Computed values

CdF₄Rb₂ in #139, (001)-plane biaxial strain: +1.6% by DFT (PBEsol) → calculated band gap 3.89 eV
MgSe₃Zn₂ in #119, (001)-plane biaxial strain: -2% by RS-DDH → calculated band gap 2.86 eV
AlCu₂Ga₃O₈ in #166 by HSE06 hybrid DFT (remark: doubtful) → calculated band gap 2.51 eV
Cs3FI2 in P-3m1, on the lattice of Cs3FBr2 by HSE06 hybrid DFT → calculated band gap 5.16 eV
NbRuTaW in #99 by optB88-vdW → calculated band gap 0.00 eV
SiC (silicon carbide) in #136 by PBEsol+D3 → calculated band gap 1.95 eV [experimental value: SiC (α, P63mc): band gap 3.1 eV (300 K)]
AsN₆Sb in #146, uniaxially strained by +1.5% along [112̄0], zero transverse strain by HSE06 hybrid DFT → calculated band gap 1.51 eV
AgAu₃La₂ in #25, constrained to the La₂Au₃Cu lattice by HSE06 hybrid DFT → calculated band gap 0.00 eV
Te₆TiZr₂ in #148 by BEEF-vdW → calculated band gap 0.00 eV
Ca4PCl5 in C2/m, -1% uniaxial strain along [100] by r2SCAN meta-GGA → calculated band gap 2.28 eV
CsLuO₂ in #194 by DFT-LDA → calculated band gap 2.39 eV
I₅Li₃Rb₂ in #12 by HSE06 hybrid DFT → calculated band gap 5.10 eV